Task: estimate the HISS result for interstitial H in amorphous In-Ge oxide (In:Ge = 5:1) (Fermi level at the conduction band minimum, against ½H2) (remark: a learned potential made the glass; the activation energy is too high, to judge by measurements on In-Ga-Zn oxides).
Answer: standard deviation among samples of the sum E_f(most stable site) + long-range Em, charge +1 0.14 eV